When Ca<sub>2</sub>RhZn<sub>3</sub> (P6<sub>3</sub>/mmc, no. 194) is calculated with MACE-MPA-0 (machine-learned potential), the elastic constant C44 is 34.84 GPa, the Poisson's ratio (Hill average) is 0.294, the longitudinal speed of sound in a polycrystal is 4.119 km/s, the transverse speed of sound in a polycrystal is 2.225 km/s and the elastic Debye temperature is 276.1 K.

When Sc<sub>7</sub>AlN<sub>8</sub> (R-3m, no. 166) is calculated with SevenNet-0+D3(BJ) (machine-learned potential), the elastic constant C44 is 117.0 GPa and the Poisson's ratio (Hill average) is 0.277.

When ZrW<sub>2</sub>Mo<sub>3</sub>N<sub>6</sub> (P312, no. 149) is calculated with MACE-MPA-0 (machine-learned potential), the elastic constant C44 is 169.5 GPa, the Poisson's ratio (Hill average) is 0.302, the longitudinal speed of sound in a polycrystal is 7.347 km/s, the transverse speed of sound in a polycrystal is 3.916 km/s and the elastic Debye temperature is 597.0 K.

When Ir2Co3 (I4/mmm) is calculated with PET-OMat-S (machine-learned potential), the elastic constant C44 is 177.5 GPa, the Poisson's ratio (Hill average) is 0.247, the longitudinal speed of sound in a polycrystal is 5.196 km/s, the transverse speed of sound in a polycrystal is 3.010 km/s and the elastic Debye temperature is 429.1 K.